First-principles data

compound & space group & theory & remark & result \\
\hline
Cs₂LiSmBr₆ & #225 & HSE06 & 4f levels left out & calculated direct gap E_g^dir 5.19 eV \\
Ag₄SbSe₅ & #87 & r2SCAN & - & bulk modulus B 69 GPa \\
La₃Ni₄Zn₂ & #12 & r2SCAN & metallic, and in good metals electrons carry most of the heat & ratio of bulk modulus to shear modulus 3.38; longitudinal elastic wave velocity (v_l) 3.91 km s⁻¹; shear wave velocity 1.80 km s⁻¹; mean sound velocity v_m 2.03 km s⁻¹; Debye temp. 225 K; minimum lattice contribution to the thermal conductivity 0.58 W m-1 K-1 \\
Ba₃Mg₂In₉ & #71 & r2SCAN & - & width of the hyperbolic frequency range 0.00 eV; mean imaginary dielectric constant ε₂ due to interband transitions at wavelengths of 800 to 2500 nm 34 \\
La6CO5 & C2/m & r2SCAN & - & G-modulus 65.1 GPa; modulus of elasticity 167 GPa; Poisson's ratio ν 0.28; crystallographic density D_x 7.23 g/cm³; bulk modulus 126 GPa; universal anisotropy factor A_U 0.28 \\
CaZr₄Zn₅ & #123 & r2SCAN & - & imaginary dielectric function ε_2 (interband only) at 3 eV 14; imaginary dielectric function ε_2 (interband only) at 5 eV 6.2 \\
LaMo(PO₄)₂ & #164 & r2SCAN+U & - & mean net atomic charge of La from Bader analysis 2.31 e; mean net atomic charge of Mo from Bader analysis 2.14 e; mean net atomic charge of P from Bader analysis 3.90 e; mean net atomic charge of O from Bader analysis -1.53 e \\
Cs₂PaO₄ & #139 & r2SCAN & - & net spin moment 0.0 μB per atom \\
ZrRh₅As & #123 & r2SCAN & - & 4d-projected electron count per Zr site in the occupied bands 2.9; band center ε_4d − E_F of occupied Zr states -2.66 eV; 4d-projected electron count per Rh site in the occupied bands 8.2; band center ε_4d − E_F of occupied Rh states -2.48 eV; 4s-projected electron count per As site in the occupied bands 1.5; band center ε_4s − E_F of occupied As states -12.50 eV \\
TiTaGe₂As₂ & #99 & r2SCAN & - & 3d-projected electron count per Ti site in the occupied bands 3.0; band center ε_3d − E_F of occupied Ti states -1.98 eV; 5d-projected electron count per Ta site in the occupied bands 4.1; band center ε_5d − E_F of occupied Ta states -2.97 eV; 4s-projected electron count per Ge site in the occupied bands 1.3; band center ε_4s − E_F of occupied Ge states -9.27 eV \\
BaAuAl₂ & #166 & r2SCAN & - & imaginary dielectric function ε_2 (interband only) at 0.5 eV 30; imaginary dielectric function ε_2 (interband only) at 0.75 eV 26; imaginary dielectric function ε_2 (interband only) at 1 eV 16; imaginary dielectric function ε_2 (interband only) at 1.25 eV 13; imaginary dielectric function ε_2 (interband only) at 1.5 eV 11; imaginary dielectric function ε_2 (interband only) at 2 eV 7.6 \\
CoGa2O4 & P4122 & r2SCAN+U & - & in-plane (ab) hole effective mass 16 m₀; m_h* along c 15 m₀ \\